Simulation summary

1. LaMn7O12 in Im-3, Sn substituting for Mn (4-fold site), 1 in 14: vdW-DF-C09 (remark: doubtful: it includes the strain energy of another functional's geometry) substitutional energy 1.77 eV
2. Al4In3P6As in Cm, point defect Pb_Al (site 3 of 4), substituted fraction x = 1/12: MACE-MPA-0 (machine-learned potential) substitutional energy 1.89 eV
3. NiTi2 in Fd-3m, point defect Hf_Ti (6-fold site), substituted fraction x = 1/16: r2SCAN+rVV10 substitutional energy 0.22 eV
4. FeLa2NaO6 in R-3, point defect Co_Fe, substituted fraction x = 1/4: r2SCAN+rVV10 substitutional energy 1.91 eV
5. beta-MoSi2 in P6222, Pd substituting for Si, 1 in 18: rVV10 (remark: doubtful: it includes the strain energy of another functional's geometry) substitutional energy 0.66 eV
6. BaO in P42/mnm, Sr substituting for Ba, 1 in 16: DFT (r2SCAN) substitutional energy -0.20 eV
7. ThSiSe in I4/mmm, point defect Ni_Si, substituted fraction x = 1/10: PET-OMat-S (machine-learned potential) substitutional energy 0.62 eV
8. Ti3Ba4O10 in Fmm2, point defect P_O (site 2 of 4), substituted fraction x = 1/20: DFT (PBEsol) substitutional energy 5.60 eV
9. ZrTiTa2Si8 in Pmm2, Nb substituting for Ta (site 2 of 2), 1 in 8: DFT (r2SCAN) substitutional energy -0.41 eV
10. Au6NiMg in P4/mmm, point defect Al_Mg, substituted fraction x = 1/4: r2SCAN+SOC (remark: doubtful: it includes the strain energy of another functional's geometry) substitutional energy 0.77 eV
11. Ir5Ca2B4 in Fmmm, point defect Cu_Ir (site 3 of 3), substituted fraction x = 1/15: TM (remark: doubtful: it includes the strain energy of another functional's geometry) substitutional energy 1.52 eV
12. La6PtSe5 in C2/m, Hf substituting for La (site 1 of 2), 1 in 18: PET-OMAD-S (machine-learned potential) substitutional energy 1.97 eV
13. Zn4CaGe3 in P4/mmm, point defect Ga_Ge (5-fold site), substituted fraction x = 1/12: PET-OMAD-S (machine-learned potential) substitutional energy -0.14 eV
14. AlGa2B2As5 in Cm, point defect Te_B (site 1 of 2), substituted fraction x = 1/12: r2SCAN+D4 (remark: doubtful) substitutional energy 2.41 eV
15. Rh6HfGe3P in P-6m2, point defect Sn_Ge, substituted fraction x = 1/9: hybrid DFT (HSE06) (remark: doubtful: it includes the strain energy of another functional's geometry) substitutional energy 0.87 eV
16. Al5Fe in I4/mcm, point defect Hg_Al (2-fold site), substituted fraction x = 1/40: DFT (PBEsol) substitutional energy 0.85 eV
17. TaHfSe3Te in P3m1, point defect I_Te, substituted fraction x = 1/4: rev-vdW-DF2 (remark: doubtful: it includes the strain energy of another functional's geometry) substitutional energy -0.67 eV
18. PdBiS in P213, Cl substituting for S, 1 in 8: PET-OMat-S (machine-learned potential) substitutional energy -0.19 eV
19. Cu4Ti3 in I4/mmm, point defect Cd_Ti (10-fold site), substituted fraction x = 1/15: hybrid DFT (HSE06) (remark: doubtful: it includes the strain energy of another functional's geometry) substitutional energy 0.94 eV
20. Al3RhRu2 in P4/mmm, point defect Au_Rh, substituted fraction x = 1/4: WC (remark: doubtful: it includes the strain energy of another functional's geometry) substitutional energy 0.98 eV
21. L10 CuAu in P4/mmm, point defect Be_Cu, substituted fraction x = 1/16: DFT (PBEsol) substitutional energy -0.09 eV
22. Pt2AuZn7 in P3m1, Ni substituting for Pt (8-fold site), 1 in 6: hybrid DFT (HSE06) substitutional energy 1.61 eV
23. Ni3Pt2 in I4/mmm, point defect Cu_Pt, substituted fraction x = 1/10: hybrid DFT (HSE06) (remark: doubtful: the cells may be in different spin or electronic states, so their differences needn't come from the stated change) substitutional energy -0.66 eV
24. cubic hafnium pyrovanadate in Pa-3, point defect Ge_V, substituted fraction x = 1/8: hybrid DFT (HSE06) substitutional energy 5.75 eV
25. Zr5Si4 in P63/mcm, point defect Ge_Si (13-fold site), substituted fraction x = 1/16: GAM (remark: doubtful: it includes the strain energy of another functional's geometry) substitutional energy 0.31 eV
26. Zn2SeMoO7 in P21, point defect As_O (site 6 of 7), substituted fraction x = 1/28: hybrid DFT (HSE06) substitutional energy 5.22 eV
27. Sn4La10O3 in I4/mmm, point defect Bi_Sn (9-fold site), substituted fraction x = 1/8: r2SCAN+SOC (remark: doubtful: it includes the strain energy of another functional's geometry) substitutional energy -0.26 eV
28. Y4GeBi2Te in P2/m, point defect I_Te, substituted fraction x = 1/4: r2SCAN+D3(BJ)-ATM+SOC (remark: doubtful: it includes the strain energy of another functional's geometry) substitutional energy 0.83 eV
29. Al2Co3Mo3 in R32, point defect Pb_Al, substituted fraction x = 1/8: DFT (PBEsol) substitutional energy 2.27 eV
30. Cs2GeClBr5 in I4mm, Si substituting for Ge, 1 in 4: optB88-vdW (remark: doubtful: it includes the strain energy of another functional's geometry) substitutional energy -0.92 eV
31. AlCuRhTi in F-43m, point defect Si_Al, substituted fraction x = 1/8: hybrid DFT (HSE06) (remark: doubtful: it includes the strain energy of another functional's geometry) substitutional energy 0.13 eV
32. Y8P3Te4Se in R-3m, Lu substituting for Y (next to 3 P and 3 Te), 1 in 16: hybrid DFT (HSE06) substitutional energy 0.36 eV